Simulation summary

Formula; Case; Functional; Smallest ∠(C–Co–P) [deg]; Maximum C–Co–P valence angle [deg]; Angle subtended at Co by N and P [deg]
gaseous Co(CO)2(NO)(PH3)⁻; doublet, anion of: dicarbonyl(nitrosyl)(phosphine)cobalt; ωB97X-D3(BJ); 107; 111; 102